Simulation summary

Crystal, Space group, expt., Theory, B0 [GPa]
strontium magnesium oxide (SrMgO2), P4/mmm, -, GGA-PBEsol, 112
rock-salt HfC, Fm-3m, "bulk modulus 243 GPa (rock salt, single crystal, from measured single-crystal elastic constants)", GGA-PBE, 240
aluminum orthophosphate, I-4, "AlPO4 (berlinite, P3121): bulk modulus 36 GPa (single crystal, isothermal, pressure derivative assumed 4, static compression)", GGA-PBEsol, 20
C1 N2 Ta2 V1, P3m1, -, SevenNet-l3i5 (machine-learned potential), 309